First-principles data

compound & system & method & remark & shift in activation energy due to zero-point vibrations [eV] \\
\hline
indiffusion of atomic phosphorus at the aluminum/iridium-terminated IrAl(110) surface & 2.0 P atoms/nm², from its most stable site on the surface to that 2.15 to 4.3 Å deep & rev-vdW-DF2 & not checked against measurements; a whole plane shifted sideways, so it may depend on the slab's size; a lower route may have been missed; rough, as the saddle is mainly a motion of other atoms; the saddle leads to a state with a displaced host atom & 0 \\